a bilayer of α-In2Se3-type Ga2Se3 (fourfold side down) in AbBcA AcCbA stacking (site order: bottom to top, uppercase = anion) was studied in HSE06-D3(BJ) on r²SCAN+rVV10 geometries (remark: not checked against measurements; sensitive to the layer spacing, which this method didn't relax), where its energy relative to AbBcA BaAcB stacking equals 119.79 meV per unit cell.